Simulation summary

PBE+rVV10L predicts that Cs2LiInCl4 (P4mm, #99) (remark: doubtful: it includes the strain energy of another functional's geometry) has an E_f of -1.69 eV atom⁻¹.
PET-OMat-S (machine-learned potential) predicts that Cd2HgZnS4 (P3m1, #156) (ordered P3m1 structure with 30% unlike-atom pairs) has an E_f of -0.53 eV atom⁻¹.